DFT results

formula; space group; case; functional; remark; result
PuHgBi2; P4/mmm; -; r2SCAN; -; formation enthalpy -0.41 eV atom⁻¹
(11-26) Al2Ni7Mg2Pr surface; R-3m; non-spin-polarized; r2SCAN; -; surface energy 1.54 J m-2
Zr4NaSe8; R-3m; -; r2SCAN; -; magnetic moment 0.00 μB per atom
ZnSr2TeO6; P21/c; -; r2SCAN; -; formation enthalpy -2.23 eV atom⁻¹
Sn2MnO6; P42/mnm; -; HSE06; -; formation enthalpy -1.63 eV atom⁻¹
corundum-type Ta2Mg4O9; P-3c1; -; r2SCAN; -; "direction-averaged CLTE at 300 K (full QHA with r2SCAN) 8.3 ×10⁻⁶ K⁻¹; absolute ratio of negative- to positive-Grüneisen mode contributions to thermal expansion at 300 K, calculated with r²SCAN 0.00 %"
(20-3) Sc2Dy3S7 surface; C2/m; -; r2SCAN; -; surface energy 0.78 J m-2
(11-1) Re2ScO6 surface; P21/c; -; the study of a molecule's splitting in DFT (r²SCAN, on a path from the gas that only a learned potential relaxed); on (11−1); ΔE‡_diss from H2(g) (r²SCAN) 0 eV
PbS; Cmcm; Na on Pb's site; the study of a defect in HSE06 (with r²SCAN+rVV10's lattice and size correction); -; "donor level below the CBM (HSE06) 1.37 eV; defect acceptor ionization energy EA − EV calculated with HSE06 0.29 eV; min(ET − EV, EC − ET) for the deepest defect level in HSE06 0.29 eV"
La4O4S3; Amm2; -; r²SCAN+rVV10; -; formation enthalpy -3.19 eV atom⁻¹
(001) NiTeO3 surface; Pnma; -; r2SCAN; -; E_vac − E_VBM 5.67 eV
Ga4V2Zr; I4/mmm; -; r²SCAN+rVV10; -; "shear modulus 98 GPa; Young modulus 235 GPa"
(010) Cd4OS3 surface; Pmn21; -; band alignment (HSE06, as a correction to r²SCAN+rVV10); -; "lower of the HSE06 electron and hole injection barriers from InP -0.91 eV; HSE06 hole injection barrier from InP at the lowest-energy surface 1.28 eV; HSE06 conduction band offset relative to InP for the most stable surface -0.91 eV"
Cu2HgIn2S5; C2221; (010) surface; r2SCAN; -; surface energy 0.31 J m-2
Ti24CdBa15O64; Cm; -; HSE06; -; computed energy gap including spin-orbit interaction 4.26 eV
Gd3MgO; Pm-3m; -; r2SCAN; -; "volumetric mass density 7.27 g/cc; E_hull (compound itself excluded from the hull) 36 meV per atom; cohesive energy of the solid 4.57 eV atom⁻¹; density of states at the Fermi level 0.73 per eV per atom"
AlGaBaS4; Fddd; elements: metals; r²SCAN+rVV10; -; lowest energy change on exchanging the positions of two dissimilar atoms 0.00 eV
ScSbS3; P21/m; -; r2SCAN; -; "shear modulus 15 GPa; Young modulus 37 GPa"
Pr2NbO8As; I-4m2; -; r2SCAN; -; "volumetric mass density 5.18 g/cc; E_hull (compound itself excluded from the hull) 48 meV per atom"
Cd2BaO3; P-3m1; -; r2SCAN; -; magnetic moment 0.00 μB per atom
In2Fe3Mn4; P-1; -; r2SCAN; -; "shear modulus 38 GPa; Young modulus 100 GPa"
Cd2SrCl6; P-31m; -; r²SCAN+rVV10; -; "depth of the hole polaron level 2.67 eV; self-trapped hole (STH) binding energy 0.91 eV; hole polaron migration barrier 0.148 eV"
(001) InNi2Y2 surface; P4/mbm; non-spin-polarized; r2SCAN; -; surface energy 1.45 J m-2
(11-22) Au3CaLi2 surface; P63/mmc; -; r2SCAN; -; electron work function 3.38 eV